DFT results

Formula & Case & Theory & Remark & Isotropic N-14 hyperfine coupling constant of the atom with the largest spin density, charge state +2 [MHz] \\
\hline
Al vacancy near the pseudomorphic Al$_{0.25}$Ga$_{0.75}$N/GaN(0001) interface & 1.6 Å into Al$_{0.25}$Ga$_{0.75}$N from interface 1, Ga-face (0001) GaN against Al$_{0.25}$Ga$_{0.75}$N, site bonded to 4 N & DFT-HSE06 & one site in one model; the defect moves or rebonds away from this site; this method missed its lab check & 66.1 \\